PBE0-D3(BJ) run on gas-phase reaction SiF3(OH) → SiF3 + OH finished: length of the Si-O bond to the dissociating ligand before dissociation = 1.604 Å, total Wiberg-Mayer bond order to the leaving ligand = 0.84, relaxed bond stiffness (inverse compliance) of the bond being cleaved = 560 N/m, q_Bader(leaving ligand) in the reactant = -0.80 e, electronic dissociation energy to frozen fragments = 569 kJ mol⁻¹
PBE0-D3(BJ) run on gas-phase reaction Si(OMe)3(acac) → Si(OMe)2(acac) + OMe, acac: acetylacetonato finished: length of the Si-O bond to the dissociating ligand before dissociation = 1.668 Å, total Wiberg-Mayer bond order to the leaving ligand = 0.68, relaxed bond stiffness (inverse compliance) of the bond being cleaved = 386 N/m, q_Bader(leaving ligand) in the reactant = -0.82 e, electronic dissociation energy to frozen fragments = 504 kJ mol⁻¹
PBE0-D3(BJ) run on gas-phase reaction Si(OMe)3(dmae) → Si(OMe)3 + dmae, dmae: 2-dimethylaminoethoxo finished: length of the Si-O bond to the dissociating ligand before dissociation = 1.628 Å, length of the Si-N bond to the dissociating ligand before dissociation = 3.115 Å, total Wiberg-Mayer bond order to the leaving ligand = 0.80, relaxed bond stiffness (inverse compliance) of the bond being cleaved = 480 N/m, q_Bader(leaving ligand) in the reactant = -0.81 e, electronic dissociation energy to frozen fragments = 526 kJ mol⁻¹
PBE0-D3(BJ) run on gas-phase reaction SiH3(OEt) → SiH3 + OEt finished: length of the Si-O bond to the dissociating ligand before dissociation = 1.642 Å, total Wiberg-Mayer bond order to the leaving ligand = 0.79, relaxed bond stiffness (inverse compliance) of the bond being cleaved = 470 N/m, q_Bader(leaving ligand) in the reactant = -0.82 e, electronic dissociation energy to frozen fragments = 461 kJ mol⁻¹